First-principles data

At the PBEsol level, CGeSi4 in Imm2 (uniaxial strain ∥ [100]: -1.5%) shows a V/N of 16.5 A^3/atom.

At the r²SCAN level, LaTeCl in P4/nmm (uniaxial strain ∥ [110]: -3.6%) shows an energy difference ΔE with respect to the unstrained lattice of 12.66 meV/atom and a σ (uniaxial, tension positive) of -4.029 GPa.

At the PBEsol level, TiTa2NbCo8 in R3m shows a unit-cell parameter a of 4.682 Å, a lattice constant c of 22.94 Å, a volumetric mass density of 11.14 g/cm3, a mean nearest-neighbour distance of 2.447 Å, a smallest first-neighbour distance of cobalt of 2.314 Å and a first-shell Co bond distance (max.) of 2.368 Å.

According to PBE, YScN2 in I41/amd (remark: without LO-TO splitting) has a highest Γ-point phonon frequency of 474 1/cm.

At the rev-vdW-DF2 level, herzenbergite (SnS) shows a theoretical band gap E_g of 0.81 eV. In experiments on it, the band gap is 1.08 eV (orthorhombic, single crystal, 300 K, indirect, optical absorption).

According to RPBE, LaBiGa2O6 in P4/mmm has a theoretical lowest direct bandgap of 2.734 eV.

At the PBEsol level, Y2In3BN6 in Cm shows a V/N of 14.3 A^3/atom.

At the LDA+U level, WVO4 in P21/c (spin-polarized, FM) shows a magnetic moment of 0.36 μB per atom.